We ran r2SCAN+rVV10 on HCl adsorbed on graphite(0001) (molecular adsorption, coverage 0.77 nm⁻²) and found that its shortest non-bonded adsorbate H to surface C distance is 2.41 angstrom and its maximum adsorption-induced Cl–H bond length change is 0.007 angstrom.